1. Cs2SnCl3Br [I4mm], (100) surface, 5.5 Å film: DFT (r2SCAN) electron affinity 1.7 eV
2. Zn$_2$Ni$_2$NbTi, (10-10) surface slab, approx. thickness 15 Å, Co instead of the outermost Ni: hybrid DFT (HSE06) calculated band-gap energy 0.0 eV
3. Pd$_6$VTa [#123], Hf$_\text{Ta}$, 1 out of 4: r2SCAN+rVV10 ΔE$_{sub}$ -1.7 eV
4. AlZn$_2$La$_3$ [#123]: DFT (r2SCAN) volume 27 Å3/atom